rev-vdW-DF2 run on reaction Hf(NH2)Cp2Cl2* → Hf(NH2)Cp2Cl* + Cl* on Hf/N-terminated HfN(100) finished: r(Hf···Cl) of the scissile bond in the transition structure = 3.67 Å, magnitude of the imaginary frequency at the transition state in the rigid-slab approximation = 52 cm^-1, Bader charge on the adsorbate in the transition state (net) = -2.02 e, zero-point energy correction to the forward activation energy = -0.02 eV